Within DFT-r2SCAN, the RuLaSi3(110) surface (space group I4mm, #107) is found to have a surface formation energy of 1.36 J m-2.
Within r2SCAN+rVV10, the Th3N4(01-15) surface (space group R-3m, #166) is found to have a surface formation energy of 1.23 J m-2.